Be$_{2}$Cd$_{2}$MgTe$_{5}$ in I-4m2 was studied in DFT-r2SCAN (remark: doubtful: two programs disagree under PBEsol), where its refractive index difference n$_{e}$ − n$_{o}$ equals 0.018.